Calculated properties

According to r2SCAN + T-matrix and Boltzmann transport, Cr_Ge in diamond-cubic Ge (#227) (charge state -1, 3 unpaired electrons, free-carrier scattering neglected, defect concentration 1 × 10²⁰ cm⁻³) (remark: this method missed its lab check on dopants that give free carriers; leaves out scattering by the defect's spin or reorientation) has a suppression of the phonon thermal conductivity at room temperature of 62 % and an excess thermal resistivity at room temperature of 27 m K/kW.